Computed values

At the LDA level, the H$_\text{i}^{×}$ defect in trigonal RbMnVBr$_{6}$ in P312 (27 atoms per supercell) shows a density of electronic states g(E) within roughly 0.4 eV on either side of the Fermi level of 0.435 states/eV per atom, a DOS spin polarization near E$_{F}$ of 99.98 %, a net magnetic moment of the simulation cell (spin only) of 22 μ_B and a highest spin magnetic moment among all atomic sites of 4.549 μ_B.

At the r2SCAN level, a neutral Ga vacancy in Ti2Rh2Ni2GaAl in P-4m2 (32-atom cell) shows a density of electronic states g(E) within roughly 0.4 eV on either side of the Fermi level of 0.769 states/eV per atom.

According to r2SCAN, the Rh$_\text{Fe}$ defect (site 1 of 2) in 6H-BaFeO$_{3}$ in P6$_{3}$/mmc (site fraction 1/6) has a substitution energy of 2.29 eV.

At the PBEsol level, the v$_\text{F}^{×}$ defect in rhombohedral AgVF$_{6}$ in R-3 (32 atoms per supercell) shows a net magnetic moment of the simulation cell (spin only) of 1 μ_B and a highest spin magnetic moment among all atomic sites of 0.517 μ_B.

At the PET-OMAD-S (machine-learned potential) level, the Al$_\text{Ge}$ defect (next to 2 C and 2 Ge) in tetragonal Ge$_{4}$SiC in I-4m2 (site fraction 1/20) shows a substitution energy of -0.59 eV.

According to PBEsol, the Ni$_\text{Cu}^{×}$ defect (next to 8 Al, 5 Cu and 1 Ni) in tetragonal PtNi$_{2}$Cu$_{3}$Al$_{6}$ in P4mm (48 atoms per supercell) has a density of electronic states g(E) within roughly 0.4 eV on either side of the Fermi level of 0.263 states/eV per atom.

At the r2SCAN level, the Sb$_\text{Au}^{×}$ defect in monoclinic Sr$_{2}$Au$_{2}$Sb in C2/m (30 atoms per supercell) shows a density of electronic states g(E) within roughly 0.4 eV on either side of the Fermi level of 0.362 states/eV per atom.

According to r2SCAN, KNaLi2Ti2Cr2Se8 in C2/m (remark: doubtful: the run may have ended in a false, metastable or unconverged electronic or spin state) has a density of electronic states g(E) within roughly 0.4 eV on either side of the Fermi level of 0.280 states/eV per atom and a DOS spin polarization near E$_{F}$ of 97.82 %.

According to HSE06, the Si$_\text{Ge}$ defect in rhombohedral GdNiAl$_{4}$Ge$_{2}$ in R-3m (site fraction 1/8) (remark: doubtful: it includes the strain energy of another functional's geometry) has a substitution energy of 0.23 eV.

At the N12 level, a (100) slab of tetragonal Y$_{5}$AuSe$_{4}$ in I4/m (18.1 Å thick film) (remark: doubtful: it includes the strain energy of another functional's geometry) shows a surface energy per unit area of 0.89 J m⁻².

According to PBEsol+D3, Rb2InBr5 in P4/mmm (remark: doubtful) has a hole effective mass m$_{h}$* harmonically averaged over directions of 0.992 mₑ.

According to r2SCAN, a neutral Ir-on-Al antisite in Fe2Ir4GaAl in P4/mmm (32-atom cell) has a density of electronic states g(E) within roughly 0.4 eV on either side of the Fermi level of 0.406 states/eV per atom, a DOS spin polarization near E$_{F}$ of -33.53 %, a net magnetic moment of the simulation cell (spin only) of 35.72 μ_B and a highest spin magnetic moment among all atomic sites of 3.456 μ_B.

At the PBEsol level, rhombohedral Ni$_{2}$Se$_{3}$ in R-3 shows a cell length a of 6.195 Å, a cell parameter along the c axis of 14.96 Å, a crystal density of 7.098 g/cm³, a mean nearest-neighbour (NN) spacing of 2.381 Å and an average distance between Ni and its 6 nearest neighbours of 2.410 Å.

According to r2SCAN, the Si$_\text{Sb}$ defect (next to 4 Ga) in rhombohedral Ga$_{3}$Al$_{2}$P$_{3}$Sb$_{2}$ in R3m (site fraction 1/8) has a cell length a of 4.019 Å, a cell parameter along the c axis of 49.90 Å, a ⟨d$_{NN}$⟩ (dopant site, 4-fold coordination) of 2.378 Å and a volume change per atom of -1.722 %.

According to HSE06, the (010) surface of SrCuBiS3 in P21/m (3.9 Å film) has an IP of 5.06 eV.

According to PBEsol, Al substituting for Ge in La2Ni2GeAs in P-6m2 (1 in 4) has a substitution energy of 1.27 eV.

At the PBEsol level, HfTiPt9In in I4/mmm shows a volume per atom of 15.5 Å^3/atom.

According to r2SCAN+SOC, Ag7Cu3 in Amm2 (remark: doubtful: it includes the strain energy of another functional's geometry) has a ΔH$_{f}$ of 0.07 eV per atom.

According to r2SCAN, the V$_\text{Te}^{×}$ defect (site 2 of 4) in monoclinic MgCd$_{2}$SeTe$_{2}$ in Cm (36-atom cell, chemical potentials of the pure elements) has a formation enthalpy of 3.11 eV.

According to r2SCAN, the (110) surface of TiMnPtAl in F-43m (8.5 Å film) has a surface energy per unit area of 1.65 J m⁻².

At the HISS level, a two-dimensional structure of orthorhombic boron monoselenide in Fmm2 (4L) (remark: doubtful) shows an average electron effective mass of 0.29 mₑ.

According to SevenNet-l3i5 (machine-learned potential), orthorhombic HfZrBi in Pnma has a ΔH$_{f}$ of -0.22 eV per atom.

According to PET-OMat-S (machine-learned potential), monoclinic Cs$_{4}$Re$_{6}$Se$_{13}$ in C2/c has a ΔH$_{f}$ of -0.68 eV per atom.

At the r2SCAN+D3(BJ)-ATM level, a (10-10) slab of trigonal CdZn$_{2}$Se$_{3}$ in P31m (18.4 Å thick film) shows a surface energy per unit area of 0.44 J m⁻².